Calculated properties

According to HSE06, ordered Cs0.5Rb1.5O (R-3m) has a magnetic moment per atom of 0.00 μB per atom.
According to r2SCAN, LuMnNi4 (P63mc) has a magnetic moment per atom of 0.97 μB per atom.
At the r2SCAN level, ordered NiSn0.5Ge0.5 (Pmmn) shows a magnetic moment per atom of 0.00 μB per atom.
At the PBEsol level, NaAgF4 (I4/mcm) shows a magnetic moment per atom of 0.00 μB per atom.
According to r2SCAN, Gd2Co3Ga (R-3m) has a magnetic moment per atom of 1.75 μB per atom.
At the r2SCAN+U level, SrCo3O6 (C2) shows a magnetic moment per atom of 0.00 μB per atom.
According to r2SCAN+rVV10, NbOsSb (F-43m) has a magnetic moment per atom of 0.00 μB per atom.
At the HSE06+D3 level, BaTh2Se5 (I4/mcm) shows a magnetic moment per atom of 0.00 μB per atom.
According to r2SCAN, Li2WO4 (Fd-3m) has a magnetic moment per atom of 0.00 μB per atom.
According to r2SCANh, Tl2SiS3 (C2/m) has a magnetic moment per atom of 0.00 μB per atom.
According to r2SCAN, LaScSb2 (R-3m) has a magnetic moment per atom of 0.00 μB per atom.
According to r2SCAN+rVV10, LaBiNi2O6 (C2/m) has a magnetic moment per atom of 0.00 μB per atom.
At the r2SCAN+U level, Ca2CrCl6 (C2) (remark: the magnetic order is undecided) shows a magnetic moment per atom of 0.44 μB per atom.
At the HSE06 level, Ba2ScRuO6 (Fm-3m) shows a magnetic moment per atom of 0.00 μB per atom.
At the r2SCAN level, VFeCo2As2 (Pmn21) shows a magnetic moment per atom of 0.00 μB per atom.
At the HSE06 level, BaAgSeF (P4/nmm) shows a magnetic moment per atom of 0.00 μB per atom.